{"formula": "RbSmS2(10-14)/BaZnOS(010) junction", "xc": "r²SCAN+rVV10", "ideal work of separation [J/m2]": 0.52, "shortest distance across the interface [Å]": 2.90, "interfacial dipole energy [eV]": -0.77}
{"formula": "TmTl(111)/SrMg2Sb2(0001) junction", "xc": "r²SCAN+rVV10", "remark": "this method failed a lab check: work of separation", "ideal work of separation [J/m2]": 1.32}
{"formula": "Fdd2 Sr3As4(110) on Fm-3m SrO(100)", "xc": "r²SCAN+rVV10", "ideal work of separation [J/m2]": 0.43, "shortest distance across the interface [Å]": 2.29, "interfacial dipole energy [eV]": 1.21}
{"formula": "PaAs2(001)/Re(10-10) junction", "xc": "r²SCAN+rVV10", "ideal work of separation [J/m2]": 3.33, "shortest distance across the interface [Å]": 2.50, "Φ(PaAs2) − Φ(Re) [eV]": -0.09}